Computed values

## orthorhombic WGd2O6 [#19]
HSE06 results
remark: without scattering by spins
κph(300 K) along a from HSE06 Boltzmann transport calculations: 2.95 W/(m K)
b-axis lattice thermal conductivity at room temperature (HSE06, phonon BTE): 3.01 W/(m K)
lattice part of the thermal conductivity parallel to c at room temperature (Boltzmann transport theory, HSE06 hybrid DFT): 3.01 W/(m K)
average isotopically pure lattice thermal conductivity at room temperature (BTE, HSE06): 3.00 W/(m K)
BTE-calculated κ_latt in the direction of easiest heat flow at room temperature (DFT-HSE06): 3.01 W/(m K)

## orthorhombic SnGeO4 [#65], temperature: 300, grain: 20, mass of: Ge, mass: 118.7
Boltzmann equation in the hybrid HSE06, with Ge's mass set to 118.7 results
average lattice thermal conductivity at room temperature from the Boltzmann transport equation (HSE06, mass of one element changed): 31.52 W/(m K)
maximum directional κ_lat at room temperature from the phonon BTE with HSE06 force constants and an artificial mass for one element: 36.96 W/(m K)
lowest directional κL at room temperature from the HSE06 phonon Boltzmann transport equation with one element's mass modified: 26.57 W/(m K)
ratio of maximum to minimum directional lattice thermal conductivity at room temperature from the Boltzmann transport equation with HSE06 and a modified atomic mass for one element: 1.39
directionally averaged lattice thermal conductivity of the isotopically pure crystal at room temperature from the Boltzmann transport equation using HSE06, with an altered atomic mass for one element: 32.93 W/(m K)
average fractional linewidth Γ/ω at room temperature from the HSE06 phonon BTE with a fictitious mass for one atomic species: 1.12 %

## hexagonal OsWB4 [#187]
r²SCAN results
net spin moment: 0.00 Bohr magnetons per atom

## Hf2Mo2C3 [C2/m]
r²SCAN results
cell volume per atom: 12.7 Å3/atom

## AlTeBr [Pbca]
HSE06+D3 results
theoretical E_gap: 3.86 eV

## monoclinic LiBO2 (lithium metaborate) [#14]
r²SCAN results
density: 2.24 g/cm³
ΔE vs. competing phases: 16 meV atom⁻¹
cohesive energy per atom: 5.91 eV atom⁻¹
measured: density = 2.18 g/cm³

## monoclinic Na3NbO4 (trisodium niobate) [#15]
r2SCAN+rVV10 results
density: 3.97 g/cm³
ΔE vs. competing phases: 6 meV atom⁻¹
cohesive energy per atom: 5.16 eV atom⁻¹
measured: Na3NbO4 (monoclinic, C2/m): density = 3.84 g/cm³

## monoclinic W3Ta2Si10 [#12], (010) surface
r²SCAN results
electron work function: 4.13 eV

## orthorhombic Hf2Sr3S7 [#62], ISPIN = 1
r2SCAN+rVV10 results
cell volume per atom: 24.7 Å3/atom

## rhombohedral Sb2SiTe4 [#166]
HSE06+D3 results
density: 6.59 g/cm³
ΔE vs. competing phases: 82 meV atom⁻¹

## orthorhombic TiDyO2N [#33], gap: HSE06, wavelength: 193, period: 100, width: 30, height: 150
Meep, on r2SCAN with the gap of HSE06 results
wire-grid extinction ratio (ER) at λ = 193 nm: 33.7 dB
WGP transmittance at 193 nm: 28 %

## ZnSb2O4 [P21/c]
r2SCAN+rVV10 with the gap of HSE06, with independent particles results
k_film(193 nm): 1.24
film refractive index at 193 nm: 2.15

## cubic potassium metatantalate, carriers: electrons
HSE06 results
minimum vertical separation between the two lowest conduction bands near the CBM (HSE06 without SOC, up to 5 eV): 0.00 eV

## orthorhombic NiPbNa2O4 [#57]
r2SCAN+U results
thermal-conductivity-weighted median phonon mean free path Λ50 at room temperature (Boltzmann transport, r2SCAN with Hubbard U): 25.1 nm
r2SCAN+U BTE 4ph share of heat-carrying phonon scattering at room temperature: 6.4 %

## ZnGa2SnP4 [I-42m]
HSE06 results
theoretical E_gap: 2.04 eV

## Cu3TaTe4 [P-43m], temperature: 300
Boltzmann equation in r2SCAN+rVV10 results
Tr(κL)/3 at room temperature from DFT (r2SCAN) and the Boltzmann transport equation: 5.07 W/(m K)
κ_lat along the lowest-conductivity axis (T = 300 K, BTE, r²SCAN): 5.07 W/(m K)
κL,max/κL,min at room temperature (r2SCAN, BTE): 1.00
mean relative phonon linewidth at room temperature (BTE, r2SCAN): 1.05 %
coherence fraction κC/(κP + κC) at room temperature from r2SCAN BTE calculations: 1.06 %